Formula; Space group; Functional; Result
Al1 B1 N2; Cm; HSE12; calculated band gap 4.60 eV
Al1 Re1 Sn1; I4mm; GGA-PBEsol; "shear modulus (Hill average) 125.0 GPa; Young's modulus (Hill average) 304.2 GPa; elastic constant C11 307.3 GPa; elastic constant C12 116.0 GPa; elastic constant C13 114.5 GPa"
InAl3N3Sb; Pm; r²SCAN; volume 16.7 Å³/atom
As1 Ge1 Te2 Zr2; P-4m2; HSE06+D3(BJ); calculated band gap 0.00 eV
Al1 In1 O6 Sn1 Sr1; R3; r²SCAN; formation energy -2.44 eV/atom
Hf3 S1 Te5; P3m1; rVV10; lowest optical phonon at the zone centre (negative if imaginary) 17.21 cm⁻¹
Cu2TeBr6; R-3; LDA; formation energy -0.59 eV/atom
Ca1 Mg2 Te3; Immm; GGA-PBEsol; "density 4.728 g/cm³; mean distance to the nearest neighbour 2.956 Å; lattice constant a 4.255 Å; lattice constant b 6.086 Å; lattice constant c 12.79 Å; mean distance from the Te site to its 6 nearest neighbours 3.024 Å"